DFT results

Q: What does r2SCAN meta-GGA give for CaMg₃As₂N₆ in P1?
A: The formation energy from the elements is -0.67 eV atom⁻¹.

Task: estimate the r2SCAN meta-GGA result for potassium cadmium lead oxide (K₂CdPbO₄) in P2/m.
Answer: formation energy from the elements -1.39 eV atom⁻¹